First-principles data

According to hybrid DFT (HSE06), a rhodium-on-gallium substitution (Rh<sub>Ga</sub>) (site 2 of 2) in hexagonal gallium(III) sulfide (sublattice concentration 1/12) has a per-atom volume change ΔV/V<sub>0</sub> of -5.356 %.